HSE06 predicts that strontium titanium ruthenium oxide (Sr2TiRuO6) (#123) has a calculated bandgap E_g for a single spin orientation of 1.66 eV.